[DFT-HSE06] 4H-SiC, carbon vacancy paired with an oxygen atom occupying a carbon lattice site, on the hexagonal site of C and the quasi-cubic site of C, net spin 1 μB at charge +1 and 0 μB at charge 0 (remark: such barriers missed their lab check, and real ones can be far lower): classical barrier to electron trapping by the defect in charge state +1, from configuration-coordinate curves = 0.46 eV, electron capture barrier from Marcus theory (initial charge state +1) = 0.45 eV, activation barrier for capture of a hole at charge 0, Marcus model = 0.71 eV
[DD-r2SCAN] α-Al2O3 (space group No. 167), mercury atom occupying an aluminum lattice site, net spin 1 μB at charge 0 and 0 μB at charge -1 (remark: from an extrapolated curve; such barriers missed their lab check, and real ones can be far lower): classical hole-capture energy barrier from the crossing of the configuration-coordinate curves, initial charge -1 = 0.50 eV